DFT results

Crystal, Symmetry, Theory, Cell volume per atom [Å³ per atom]
LuLa3S4, #65, DFT (LDA), 22.6